Simulation summary

O vacancy in BaGeO3 (P212121) (site 4a at 0.24 0.1 0.59) was studied in r2SCAN with HSE06 band edges (remark: further charges may be stable), where its zero phonon line (electron capture at charge +2) equals 2.94 eV, its relaxation energy (electron capture at charge +2) equals 2.42 eV, its mean phonon energy (electron capture at charge +2) equals 17 meV, its lower bound on the Huang Rhys factor (electron capture at charge +2) equals 144.7 and its classical barrier to nonradiative capture (electron capture at charge +2) equals 0.03 eV.
Within r2SCAN+rVV10 with HSE06 band edges, a vacant Sn site in α-SnSe (Pnma, No. 62) (under the most favorable growth conditions for the defect) (remark: further charges may be stable) is found to have a formation energy with Fermi level in mid gap of 0.64 eV.
Within r2SCAN with HSE06 band edges, O-site C in AgNO3 (R3c, No. 161) is found to have a unpaired electrons (charge +1) of 1, a unpaired electrons (charge 0) of 0.00 and a unpaired electrons (charge -1) of 1.
Within DFT-r2SCAN, the (001) face of Sc2Mg2Ag (I4/mmm, No. 139) (outermost layer Mg, subsurface Sc) is found to have a work function of 3.24 eV.